DFT results

formula, space group, theory, result
orthorhombic SrRbPO4, Pnma, r²SCAN, G-modulus 28.3 GPa; Young's modulus 74.0 GPa; lateral contraction ratio ν 0.31; ρ_calc 4.33 g/cm3; bulk modulus B 64.3 GPa; universal elastic anisotropy (AU) 0.80
monoclinic In20Ni11Y4, C2/m, r²SCAN, "CIELAB lightness L* 78; CIELAB a* (+ red, − green) 1; color parameter b* 0.00; colour coordinate C* (CIELAB) 1"